interstitial O near the a-HfO₂/a-In₃GaZn₂O₈ interface, interface 1, 1.0 Å into a-HfO₂, bonds to 2 Hf + 1 O + 1 Zn (q = +2) and to 1 Hf + 1 In + 1 Zn (q = -2) | DFT (r2SCAN) (remark: one site in one model; shallow levels aren't counted) | stable defect charge at EF − EV = 0, with EV that of a-In₃GaZn₂O₈ 1 e | q(EF = E_CBM), a-In₃GaZn₂O₈ -2 e